{"compound": "LiNbO3-type ZnSnO3", "method": "DFT-r2SCAN", "electron band mass [m_e]": 0.22}
{"compound": "WTaS2Se2", "space_group": "P3m1", "method": "DFT (LDA)", "N(E_F) [states/eV per atom]": 0.492}
{"compound": "Al7Ga2P3As6", "space_group": "Cm", "system": "-1.5% uniaxial strain along [100]", "method": "HSE06@PBE", "computed electronic band gap [eV]": 1.89}
{"compound": "Li2PbNP", "space_group": "P4/mmm", "system": "on the lattice of Li2PbNAs", "method": "PET-OMAD-S (machine-learned potential)", "Hill-averaged shear modulus G_H [GPa]": 27.46, "E_Hill [GPa]": 69.89, "c11 [GPa]": 90.35, "c12 [GPa]": 37.40, "c13 [GPa]": 20.81, "c33 [GPa]": 123.2}